Calculated properties

Formula	Space group	System	Functional	Remark	Result
antipolar orthorhombic (Pbca) HfO2 with N on 1.56% of the anion sites and F on 1.56% of the anion sites	-	stress-free, Hf32O62NF cell	HSE06 on r2SCAN+rVV10 geometries	not checked against measurements	calculated band-gap energy (counting any defect levels) 5.39 eV
hydroxylated rutile SnO₂(110) (4.7 terminal OH nm⁻², 4.7 bridging OH nm⁻²)	-	reaction O-Ga(NMe2)2* + H2O → O-Ga(NMe2)(OH)* + HNMe2 (co-reactant's ligand exchange; following O-H* + Ga(NMe2)3 → O-Ga(NMe2)2* + HNMe2; the grafted Ga is bonded to one O and one OH of the surface), 1.29 nm² cell	rev-vdW-DF2//r2SCAN+rVV10	not checked against measurements; a structure isn't fully relaxed; charge probably enters the slab's conduction band, so it's sensitive to the k-mesh and method; other bonds change too; sensitive to the slab's thickness; the reference surface relaxed to a lower form; the starting surface has a lower form; the surface rearranged as it relaxed	E_ads of the unreacted molecule (negative = bound) -0.21 eV
β-silicon nitride	-	(Hᵢ–Ti_Si) defect complex, net spin 0 μB at charge +1 and 1 μB at charge 0, in a metastable form at charge 0	DFT-r2SCAN	such barriers missed their lab check, and real ones can be far lower	electron capture barrier from Marcus theory (initial charge state +1) 1.12 eV; ΔEb for hole capture, q = 0 (classical, from potential energy curves along the configuration coordinate) 1.02 eV; Marcus activation energy for hole capture by the defect in charge state 0 0.96 eV
Si₀.₅Ge₀.₅(100)-(2 × 1) with singly H-capped dimer atoms and 6.5 × 10¹⁴ cm⁻² of H replaced by Cl	-	recoil ejection of GeCl from the surface, kick along the outward normal to the group GeCl as a whole, which has 2 Ge-Ge and 1 Ge-Si bonds to the surface and whose Ge lies 2.05 Å below the highest atom, 1.22 nm² cell at 0 K, one trajectory after a recoil of 7.012 eV	r2SCAN molecular dynamics	-	mag. moment on the GeCl (atomic spheres, 15.48 fs) 0.00 Bohr magnetons; mag. moment on the GeCl (atomic spheres, 31.79 fs) 0.00 Bohr magnetons; mag. moment on the GeCl (atomic spheres, 50.4 fs) 0.22 Bohr magnetons; mag. moment on the GeCl (atomic spheres, 76.49 fs) 0.11 Bohr magnetons; mag. moment on the GeCl (atomic spheres, 100.34 fs) 0.00 Bohr magnetons; mag. moment on the GeCl (atomic spheres, 132.13 fs) 0.00 Bohr magnetons
dangling bond on twofold Al-coordinated O with H added near the interface between amorphous Al₂O₃ and a MoS₂ monolayer	-	1.2 Å into the amorphous Al2O3 from interface 1	r2SCAN+rVV10	one site in one model; includes a wider rearrangement of the stack; a lower structure may be missing; not checked against measurements	hydrogen binding energy (positive when bound, relative to the free atom) for a charge-conserving reaction at q = 0 5.27 eV; Eb (>0 bound, free H atom reference) with EF at the VBM of ML MoS₂ 5.27 eV
pristine Ir(111) slab	-	band of the skeletal bend at CH bonded to two C and Co (mixed with the antisymmetric Co-C stretch of CH bonded to two C and Co; the lower in wavenumber of 2 such; 2 modes per cell) at the reacting site after the step CoCp(CO)2 → Co(C5H5)(CO)* + CO*, 1.0 nm² cell	r2SCAN+rVV10	the product may have lower forms	contrib. of named motion to band 72 %
ZrSiO4	I41/amd	Y on Zr's site, charge +1, spin 1, about C1 symmetry, nucleus: O with 1 Si at 1.66 Å and 2 Zr at 2.22 to 2.28 Å, 2.45 Å from the atom with the most spin	DFT-HSE06	-	oxygen-17 hyperfine interaction tensor eigenvalue closest to zero 4.08 MHz; intermediate-magnitude principal value of the ¹⁷O hyperfine tensor 4.65 MHz; ¹⁷O HFC principal value Aii (greatest in magnitude) -67.6 MHz; core contribution to the ¹⁷O Fermi contact term 20.3 MHz
B1 lead(II) sulfide	-	Asᵢ defect	DD-RSH-CAM	-	minimum As–S interatomic distance in charge state +1 2.45 Å; minimum As–S interatomic distance in charge state -1 2.18 Å
hydroxylated m-HfO₂(1̄11) with terminal and bridging OH coverages of 2.3 and 2.3 nm⁻²	-	N atom (in C10H24N3W; bonded to 2 C and W, and to Hf of the surface) of the adsorbed product of the step O-H* + W(NtBu)2(NMe2)2 → O-W(NtBu)2(NMe2)* + HNMe2, coverage 0.76 per nm²	r2SCAN ΔSCF on r2SCAN+rVV10 geometries	its lab check passed, but had no case like this; the product may have lower forms	N 1s binding energy (referenced to the vacuum level of the adsorbate-free surface, calibrated to one measured line) 403.41 eV
reaction MoCp2* + H* → Mo(Cp)* + CpH* on Si-terminated Mo5Si3(110)	-	-	rev-vdW-DF2	this method missed its lab check; the saddle is only one stage's, and another may be higher; the barrier may be far too high, as the path may not begin at the reactant's lowest pose; DFT didn't follow the whole path; the saddle is mainly another motion than the bond's breaking	activation energy relative to the separately adsorbed reactants 2.03 eV
(011̄2) GaF₃ with one additional GaF₃ unit	-	reaction Ga(HCOO)* + 2 F* → GaF2(HCOO)(g) at the added Ga atom (originally bonded to 6 F), 2.01 nm² cell	ωB97M-V//r2SCAN+rVV10	not checked against measurements; a state may be metastable	E_des of the etch product 3.04 eV
reaction Al(CH3CH(CH2)CH3)3I* → Al(CH3CH(CH2)CH3)3* + I* on Al/Cu-terminated θ-CuAl2(101)	-	-	harmonic transition-state theory on optB88-vdW//rev-vdW-DF2	the same calculation in rev-vdW-DF2 missed its lab check on barriers; no saddle was found on the path	log₁₀ of the forward rate constant kf (s⁻¹) at 200 °C 12.4; log₁₀ of the forward rate constant kf (s⁻¹) at 300 °C 12.7; log₁₀ of the forward rate constant kf (s⁻¹) at 400 °C 13.0; 300 °C reverse rate constant per site at unit coverages, log10(k/s⁻¹) 9.9